Computed values

When H interstitial in amorphous In-Ge-O (In:Ge = 5:1) (model 5 (155 atoms/cell)) is calculated with HSE06 + transition-state theory with r2SCAN prefactors (remark: a learned potential made the glass; the activation energy is too high, to judge by measurements on In-Ga-Zn oxides), the log10 of the defect diffusivity in cm²/s, charge +1, 100 °C is -17.7, the log10 of the defect diffusivity in cm²/s, charge +1, 200 °C is -14.5, the log10 of the defect diffusivity in cm²/s, charge +1, 300 °C is -12.3 and the log10 of the defect diffusivity in cm²/s, charge +1, 400 °C is -10.8. We ran HSE06 (relaxed in HSE06) + transition-state theory with r2SCAN prefactors on H interstitial in amorphous Ga-Zn-O (Ga:Zn = 1:1) (sample-averaged) (remark: a learned potential made the glass; the activation energy is too high, to judge by measurements) and found that its base-10 logarithm of the defect diffusivity in cm²/s at 100 °C, Fermi energy at the conduction band edge, with trapping at charge -1 is -17.0 and its base-10 logarithm of the defect diffusivity in cm²/s at 200 °C, Fermi energy at the conduction band edge, with trapping at charge -1 is -13.7. We ran r2SCAN + transition-state theory on interstitial H in amorphous In-Ga-Mg oxide (In:Ga:Mg = 1:1:1) (154-atom sample no. 3) (remark: a learned potential made the glass; the activation energy is too high, to judge by measurements on In-Ga-Zn oxides) and found that its base-10 logarithm of the defect diffusivity in cm²/s at 100 °C, Fermi energy at the conduction band edge, with trapping at charge -1 is -21.9, its base-10 logarithm of the defect diffusivity in cm²/s at 200 °C, Fermi energy at the conduction band edge, with trapping at charge -1 is -17.5, its base-10 logarithm of the defect diffusivity in cm²/s at 300 °C, Fermi energy at the conduction band edge, with trapping at charge -1 is -14.6 and its base-10 logarithm of the defect diffusivity in cm²/s at 400 °C, Fermi energy at the conduction band edge, with trapping at charge -1 is -12.6. We ran HISS + transition-state theory with r2SCAN prefactors on interstitial H in amorphous In-Al-Zn oxide (In:Al:Zn = 3:1:2) (154-atom sample no. 1) (remark: a learned potential made the glass; the activation energy is too high, to judge by measurements on In-Ga-Zn oxides) and found that its log10 of the defect diffusivity in cm²/s, charge +1, 100 °C is -20.0, its log10 of the defect diffusivity in cm²/s, charge +1, 200 °C is -16.0, its log10 of the defect diffusivity in cm²/s, charge +1, 300 °C is -13.3 and its log10 of the defect diffusivity in cm²/s, charge +1, 400 °C is -11.4. We ran HSE06 + transition-state theory with r2SCAN prefactors on interstitial H in a non-crystalline In-Sn-Zn mixed oxide (In:Sn:Zn = 1:1:1 by moles of metal) (model 4 (150 atoms/cell)) (remark: a learned potential made the glass; the activation energy is too high, to judge by measurements on In-Ga-Zn oxides) and found that its log10 of the defect diffusivity in cm²/s, charge +1, 100 °C is -18.9, its log10 of the defect diffusivity in cm²/s, charge +1, 200 °C is -15.1, its log10 of the defect diffusivity in cm²/s, charge +1, 300 °C is -12.7 and its log10 of the defect diffusivity in cm²/s, charge +1, 400 °C is -10.9. We ran HISS + transition-state theory with r2SCAN prefactors on interstitial H in a non-crystalline In-Ga-Zn mixed oxide (In:Ga:Zn = 1:3:6 by moles of metal) (model 3 (154 atoms/cell)) (remark: a learned potential made the glass; the activation energy is too high, to judge by measurements) and found that its log10 of the defect diffusivity in cm²/s, charge +1, 100 °C is -18.8, its log10 of the defect diffusivity in cm²/s, charge +1, 200 °C is -15.3 and its log10 of the defect diffusivity in cm²/s, charge +1, 300 °C is -12.9. When H interstitial in amorphous Ga-Zn-O (Ga:Zn = 1:2) (model 1 (156 atoms/cell)) is calculated with HISS + transition-state theory with r2SCAN prefactors (remark: a learned potential made the glass; the activation energy is too high, to judge by measurements), the log10 of the defect diffusivity in cm²/s, charge +1, 100 °C is -17.0, the log10 of the defect diffusivity in cm²/s, charge +1, 200 °C is -13.7, the log10 of the defect diffusivity in cm²/s, charge +1, 300 °C is -11.5 and the log10 of the defect diffusivity in cm²/s, charge +1, 400 °C is -10.1. We ran r2SCAN + transition-state theory on interstitial H in amorphous Sn-Zn oxide (Sn:Zn = 1:2) (154-atom sample no. 6) (remark: a learned potential made the glass; the activation energy is too high, to judge by measurements on In-Ga-Zn oxides) and found that its log10 of the defect diffusivity in cm²/s, charge +1, 100 °C is -15.8, its log10 of the defect diffusivity in cm²/s, charge +1, 200 °C is -12.7, its log10 of the defect diffusivity in cm²/s, charge +1, 300 °C is -10.7 and its log10 of the defect diffusivity in cm²/s, charge +1, 400 °C is -9.3. We ran DD-PBE0 + transition-state theory with r2SCAN prefactors on V_O in amorphous In-Ga-O (In:Ga = 3:1 at. ratio) (model 6 (180 atoms/cell)) (remark: a learned potential made the glass; not checked against measurements; corrected for the glass's own relaxation) and found that its log10 of the defect diffusivity in cm²/s, charge +2, 100 °C is -17.6. When V_O in low-density a-InGaZnO$_{4}$ (5.24 g/cm³) (model 2 (168 atoms/cell)) is calculated with HSE06 + transition-state theory with r2SCAN prefactors (remark: a learned potential made the glass; not checked against measurements), the base-10 logarithm of the defect diffusivity in cm²/s at 100 °C, Fermi energy at the conduction band edge, with trapping at charge 0 is -24.7, the base-10 logarithm of the defect diffusivity in cm²/s at 200 °C, Fermi energy at the conduction band edge, with trapping at charge 0 is -19.8, the base-10 logarithm of the defect diffusivity in cm²/s at 300 °C, Fermi energy at the conduction band edge, with trapping at charge 0 is -16.7 and the base-10 logarithm of the defect diffusivity in cm²/s at 400 °C, Fermi energy at the conduction band edge, with trapping at charge 0 is -14.5.